DFT results

BaCaF2Cl2 (space group Imma) by PBE (remark: doubtful: the cell and its end members may not have kept one structure) → mixing energy relative to CaFCl and BaFCl in the P4/nmm structure 33.26 meV atom⁻¹